Calculations on MoW₃O₈F₈ (space group Imm2) with rev-vdW-DF2 yield a mixing energy relative to WO₂F₂ and MoO₂F₂ in the Cmcm structure of 3.327 meV per atom.